Compound & Symmetry & System & Functional & Remark & Result \\
\hline
tantalum vanadium silicide TaVSi$_{4}$ & C222 & - & PET-OMat-S (machine-learned potential) & - & wavenumber of the lowest-lying optical phonon at the Brillouin zone centre (negative if imaginary) 88.77 cm-1 \\
rubidium nickel telluride Rb$_{2}$NiTe$_{2}$ & Immm & under +3% shear between [100] and [010] & PET-MAD-S 1.6 (machine-learned potential) & - & wavenumber of the lowest-lying optical phonon at the Brillouin zone centre (negative if imaginary) 42.50 cm-1 \\
Mg2ZnO3 & P-3m1 & -1% uniaxial strain along [0001] & SevenNet-0 (machine-learned potential) & - & wavenumber of the lowest-lying optical phonon at the Brillouin zone centre (negative if imaginary) 137.7 cm-1 \\
Fe-Co-Pt-Ni compound Fe$_{4}$CoPtNi$_{2}$ & P4/mmm & - & MACE-MPA-0 (machine-learned potential) & - & wavenumber of the lowest-lying optical phonon at the Brillouin zone centre (negative if imaginary) 102.4 cm-1 \\
Ge$_{3}$Si & P3m1 & biaxial ε$_{∥}$ = -1.2%, (0001) plane & Tersoff (force field) & - & wavenumber of the lowest-lying optical phonon at the Brillouin zone centre (negative if imaginary) 81.69 cm-1 \\
Hg4SSeTe2 & P3m1, no. 156 & - & MACE-MPA-0 (machine-learned potential) & - & wavenumber of the lowest-lying optical phonon at the Brillouin zone centre (negative if imaginary) 19.67 cm-1 \\
Zr3Ag & Pm-3m & -1% biaxial strain in the (001) plane & GGA-PBEsol & - & wavenumber of the lowest-lying optical phonon at the Brillouin zone centre (negative if imaginary) 106.7 cm-1 \\
SiO$_{2}$ (silicon(IV) oxide) & Pna2$_{1}$ & uniaxially strained by +1.6% along [001] & GGA-PBEsol & - & wavenumber of the lowest-lying optical phonon at the Brillouin zone centre (negative if imaginary) 85.55 cm-1 \\
KAs2 & Fd-3m & - & MACE-MPA-0 (machine-learned potential) & - & wavenumber of the lowest-lying optical phonon at the Brillouin zone centre (negative if imaginary) -111.0 cm-1 \\
Na2TaNbO6 & Fm-3m & - & GGA-PBEsol & - & wavenumber of the lowest-lying optical phonon at the Brillouin zone centre (negative if imaginary) -120.0 cm-1 \\
Au5Sb & R32 & - & MACE-MPA-0 (machine-learned potential) & - & wavenumber of the lowest-lying optical phonon at the Brillouin zone centre (negative if imaginary) 26.91 cm-1 \\
W-Mo compound W$_{5}$Mo$_{3}$ & P2 & - & SevenNet-0 (machine-learned potential) & - & wavenumber of the lowest-lying optical phonon at the Brillouin zone centre (negative if imaginary) 57.94 cm-1 \\
SnGeSi4 & P3m1 & - & GGA-PBE & - & wavenumber of the lowest-lying optical phonon at the Brillouin zone centre (negative if imaginary) 59.61 cm-1 \\
Hg$_{5}$ZnP$_{2}$BiAs & Amm2 & - & PET-MAD-S 1.6 (machine-learned potential) & - & wavenumber of the lowest-lying optical phonon at the Brillouin zone centre (negative if imaginary) -53.79 cm-1 \\
GeNiSi & F$\bar{4}$3m & fixed CoNiSi cell & PET-OMat-S (machine-learned potential) & - & wavenumber of the lowest-lying optical phonon at the Brillouin zone centre (negative if imaginary) 274.3 cm-1 \\
tetragonal barium metatitanate & P4mm & uniaxially strained by +2.4% along [001] & rigid-ion Morse (force field) & doubtful & wavenumber of the lowest-lying optical phonon at the Brillouin zone centre (negative if imaginary) 188.6 cm-1 \\
gallium aluminum indium nitride Ga$_{3}$Al$_{2}$InN$_{6}$ & P31m & - & GGA-PBEsol & - & wavenumber of the lowest-lying optical phonon at the Brillouin zone centre (negative if imaginary) 131.8 cm-1; ⟨ε$_{∞}$⟩ 5.678; static refractive index n(0) averaged over directions 2.383; optical anisotropy Δn (n$_{e}$ − n$_{o}$) 0.033 \\
AgCoO$_{2}$ (silver cobaltite) & R$\bar{3}$m & - & MACE-MPA-0+D3(BJ) (machine-learned potential) & - & wavenumber of the lowest-lying optical phonon at the Brillouin zone centre (negative if imaginary) -48.56 cm-1 \\
half-Heusler MgAuSn & - & under 1.5 GPa pressure & GGA-PBE & - & wavenumber of the lowest-lying optical phonon at the Brillouin zone centre (negative if imaginary) 130.0 cm-1 \\
copper zinc aluminum phosphide CuZnAlP$_{2}$ & Pmmm & - & MACE-MPA-0 (machine-learned potential) & - & wavenumber of the lowest-lying optical phonon at the Brillouin zone centre (negative if imaginary) 73.20 cm-1 \\
2H-copper indium oxide & - & under +3.6% shear between [11$\bar{2}$0] and [0001] & PET-OMAD-S (machine-learned potential) & - & wavenumber of the lowest-lying optical phonon at the Brillouin zone centre (negative if imaginary) 37.80 cm-1 \\
MgHgZnO3 & P3m1 & - & MACE-MPA-0 (machine-learned potential) & - & wavenumber of the lowest-lying optical phonon at the Brillouin zone centre (negative if imaginary) 29.75 cm-1 \\
bismuth platinum tin oxide Bi$_{2}$PtSnO$_{6}$ & R$\bar{3}$ & - & SevenNet-0 (machine-learned potential) & - & wavenumber of the lowest-lying optical phonon at the Brillouin zone centre (negative if imaginary) -99.71 cm-1 \\
La-Au compound LaAu & Cmcm & (001) biaxial strain, ε$_{∥}$ = +1%, ε$_{⊥}$ = 0 & PET-OMat-S (machine-learned potential) & - & wavenumber of the lowest-lying optical phonon at the Brillouin zone centre (negative if imaginary) 55.29 cm-1 \\
Al8Se5S3 & Cm & - & PET-OMat-S+D3(BJ) (machine-learned potential) & - & wavenumber of the lowest-lying optical phonon at the Brillouin zone centre (negative if imaginary) 22.60 cm-1 \\
SnS$_{2}$ (stannic sulfide) & - & nanosheet, uniaxial strain ε$_{xx}$ = +2%, x ∥ shortest lattice vector & GGA-PBEsol & - & wavenumber of the lowest-lying optical phonon at the Brillouin zone centre (negative if imaginary) 192.0 cm-1 \\
scandium indium gallium oxide Sc$_{2}$InGaO$_{6}$ & R3 & - & MACE-MPA-0+D3(BJ) (machine-learned potential) & - & wavenumber of the lowest-lying optical phonon at the Brillouin zone centre (negative if imaginary) 156.5 cm-1 \\
InGaAs2 & P3m1 & -0.5% biaxial strain in the (0001) plane & GGA-PBEsol & - & wavenumber of the lowest-lying optical phonon at the Brillouin zone centre (negative if imaginary) 44.15 cm-1 \\
Ba2ZrPbO6 & P4/mmm & - & GGA-PBE & - & wavenumber of the lowest-lying optical phonon at the Brillouin zone centre (negative if imaginary) -67.06 cm-1 \\
WMoS2Se2 & - & sheet, +3.2% biaxial strain in its plane & GFN1-xTB (tight binding) & - & wavenumber of the lowest-lying optical phonon at the Brillouin zone centre (negative if imaginary) 55.11 cm-1 \\
SrHfSb$_{2}$Te$_{2}$ & P4mm & - & GGA-PBE & - & wavenumber of the lowest-lying optical phonon at the Brillouin zone centre (negative if imaginary) 44.40 cm-1 \\
Sc3InGa2N6 & P3m1 & -3.6% biaxial strain in the (0001) plane, other dimensions held & GGA-PBEsol & - & wavenumber of the lowest-lying optical phonon at the Brillouin zone centre (negative if imaginary) 85.75 cm-1; ⟨ε$_{∞}$⟩ 9.375; static refractive index n(0) averaged over directions 3.062 \\